Simulation summary

Ca3IrSi3 [Cmcm, orthorhombic] by r2SCAN → minimum Ir–Si interatomic distance 2.47 Å, closest Si–Si contact distance 2.52 Å, minimum Ca–Si interatomic distance 2.99 Å
Ta4MoS8 [P-3m1, trigonal] by r²SCAN+rVV10 → minimum Ta–S interatomic distance 2.46 Å, minimum Mo–S interatomic distance 2.49 Å
BaCu2P2S6 [P-1, triclinic] by r2SCAN → minimum P–S interatomic distance 2.02 Å, minimum Cu–S interatomic distance 2.25 Å, minimum Ba–S interatomic distance 3.15 Å
LaYRh2Ga2 [P-3m1, trigonal] by r2SCAN → minimum Rh–Ga interatomic distance 2.51 Å, minimum Y–Rh interatomic distance 3.04 Å, minimum La–Ga interatomic distance 3.28 Å
ordered TiFe2Ga0.5Al0.5 [P4/mmm, tetragonal] by r2SCAN → minimum Fe–Al interatomic distance 2.52 Å, minimum Ti–Fe interatomic distance 2.52 Å, minimum Fe–Ga interatomic distance 2.53 Å
Sr3Bi2V3O14 [P-1, triclinic] by r2SCAN → minimum V–O interatomic distance 1.67 Å, minimum Bi–O interatomic distance 2.10 Å, minimum Sr–O interatomic distance 2.51 Å
Sr2ScGaSe5 [Cmc21] by r²SCAN+rVV10 → minimum Ga–Se interatomic distance 2.34 Å, minimum Sc–Se interatomic distance 2.60 Å, minimum Sr–Se interatomic distance 3.07 Å
La2GaAlBr2 [P3m1] by r²SCAN+rVV10 → minimum Ga–Al interatomic distance 2.54 Å, minimum La–Br interatomic distance 3.08 Å